Simulation summary

When free holes in MgB4 (Pnma) is calculated with PBEsol on HSE06 bands (remark: Along at least one direction, the mobility isn't converged), the drift mobility along the a axis at 300 K is 590 cm²/(V s), the 300 K charge-carrier drift mobility parallel to the b-axis is 150 cm²/(V s) and the drift mobility μc along c at T = 300 K is 230 cm²/(V s).